DFT results

cubic La$_3$Cu$_3$Sn$_2$Se$_2$ (301) (I2$_1$3, cubic) | r²SCAN (remark: perhaps lowered by a distortion) | surface energy: 0.82 J m⁻²
Mg2ZnBeTe4 (Pc) | HSE06 | theoretical direct gap E$_g$^dir: 3.20 eV
tetragonal Sc$_4$Ta$_2$N$_7$ (I4/mmm, tetragonal) | r²SCAN+rVV10 | net magnetic moment μ: 0.00 μB per atom
tetragonal LiCa$_7$Te$_8$F$_{48}$ (001) (I4mm, tetragonal) | r²SCAN (remark: may be polar) | surface energy: 0.30 J m⁻²
monoclinic InGaTiO$_5$ (P2$_1$/c, monoclinic) | r²SCAN+rVV10 | volumetric mass density: 5.90 g cm⁻³ | atomization energy per atom: 5.59 eV per atom
orthorhombic Sc$_5$Ge$_4$ (010) (Pnma, orthorhombic) | r²SCAN | r²SCAN adsorption energy of O: -2.68 eV
cubic PdSn$_2$ (Pm-3m, cubic), neutral palladium vacancy, in the palladium-rich limit | r²SCAN | energy of formation: 0.68 eV
Ni11Ge3Se2 (I4/mmm) | r²SCAN+rVV10 | formation energy: -0.27 eV per atom